Calculated properties

K6PbBr8 (R-3) | r2SCAN+rVV10 | calculated band gap 4.42 eV
Mg5Al9 (R-3m) | r2SCAN | Drude plasma energy ħΩ_p 5.85 eV | RMS Fermi velocity 7.83 ×10⁵ m/s | product of resistivity and mean free path 11.9 ×10⁻¹⁶ Ω m² | lowest Drude plasma frequency 5.55 eV | max. plasma freq. 5.99 eV | resistivity–mean free path product along the best axis 11.5 ×10⁻¹⁶ Ω m²